Calculated properties

r2SCAN predicts that the Mg-C pair (Mg$_{Si}$–C$_{i}$) in 4H-CSi (at a cubic (k) Si lattice site, total spin moment 0 μB in the 0 charge state and 1 μB in the -1 charge state) (remark: such values missed their lab check) has an E$_{rel}$ (q = 0, from the q = -1 geometry) of 0.69 eV, a S$_{HR}$ in charge state 0, from the geometry of charge state -1 of 12, an effective phonon energy at charge 0, 0/-1 configuration coordinate of 52 meV, an E$_{rel}$ (q = -1, from the q = 0 geometry) of 0.65 eV, a S$_{HR}$ in charge state -1, from the geometry of charge state 0 of 9.4 and an effective phonon energy at charge -1, 0/-1 configuration coordinate of 64 meV.